DFT results

[ωB97X-D3(BJ)] gaseous CoCp(CO)(NCMe), name: (acetonitrile)(carbonyl)(cyclopentadienyl)cobalt (remark: a ground state's spin is unsure): net Hirshfeld charge on the Co atom = -0.01 e, Hirshfeld charge of the cyclopentadienyl ligand = -0.08 e, Hirshfeld fragment charge of CO = -0.09 e, Hirshfeld charge on the acetonitrile ligand = 0.18 e
[ωB97X-D3(BJ)] gaseous Co(acac)(CO)⁻, doublet, anion of: (acetylacetonato)(carbonyl)cobalt: net Hirshfeld charge on the Co atom = -0.06 e, Hirshfeld fragment charge q(acac) = -0.51 e, Hirshfeld fragment charge of CO = -0.43 e, Hirshfeld spin population on the Co atom = 1.39, Hirshfeld spin (n_α − n_β) on the acetylacetonato ligand = 0.02, carbonyl ligand Hirshfeld spin population = -0.41
[ωB97X-D3(BJ)] gaseous Co(MeCp)(C4H6)⁺, doublet, cation of: (butadiene)(methylcyclopentadienyl)cobalt: net Hirshfeld charge on the Co atom = 0.21 e, MeCp Hirshfeld charge = 0.37 e, Hirshfeld charge on the butadiene ligand = 0.42 e, Hirshfeld spin population on the Co atom = 0.97, Hirshfeld spin population on the MeCp ligand = 0.00, Hirshfeld spin population on the butadiene ligand = 0.04